| Crystal | Symmetry | Case | Functional | Remark | Specific surface energy [J/m^2] |
|---|---|---|---|---|---|
| PdPt3V2 | No. 65 | (010) slab, 11.4 Å thin film | DFT (r2SCAN) | doubtful: it includes the strain energy of another functional's geometry | 2.29 |
| ZnLi4N2 | No. 166 | (11-20) slab, 5.4 Å thin film | DFT (r2SCAN) | - | 0.93 |
| BiSn2Au | No. 160 | (11-20) slab, 6.4 Å thin film | MACE-MPA-0 (machine-learned potential) | - | 0.34 |
| Sc4AgZn2Al | R-3m | (10-10) surface, 6.8 Å film | N12 | doubtful: it includes the strain energy of another functional's geometry | 1.61 |